compound; symmetry; system; theory; remark; isotropic hyperfine coupling constant of ⁶⁷Zn [MHz]; axial hyperfine parameter b(⁶⁷Zn) (where A∥ = a + 2b) [MHz]
wurtzite ZnO; P63mc; Cu on Zn's site next to N on O's site, charge +2, spin 1, about Cs symmetry, nucleus: Zn with 4 O at 1.92 to 2.11 Å, 2.72 Å from the atom with the most spin, mean of 2 alike; DD-PBE0 on HSE06 geometries; the isotropic part lacks core polarization; 2.48; 0.65